{"compound": "HfZr3O8", "space_group": "P-4m2", "method": "PBEsol", "volume [Å³/atom]": 11.0}
{"compound": "Pt4GeSi3", "space_group": "Pm", "method": "PBEsol", "volume [Å³/atom]": 15.2}